Computed values

Be₂TeSe (space group P-4m2) by PET-MAD-S 1.6+D3(BJ) (machine-learned potential) => volume per atom 19.5 Å3/atom